Calculated properties

Compound; Case; Method; Remark; Decimal log of the ratio of uptake rates on TiN(100) and on HfO2 at 250 °C
adsorbate-free TiN(100) paired with non-crystalline HfO2 bearing 6.7 OH per square nanometre; "initial uptake of MoO2Cl2 after the inhibitor (dimethylamino)trimethylsilane (100 Pa; a full layer wherever it stays), under 10 Pa of precursor"; transition-state theory on optB88-vdW//r2SCAN+rVV10 (no better than guessing on published processes); "r2SCAN+rVV10 missed its lab check on sticking probabilities; first steps on ideal surfaces, not a film's selectivity; one patch of a glass that a learned potential made; this approach missed its lab check on selectivity"; 2.3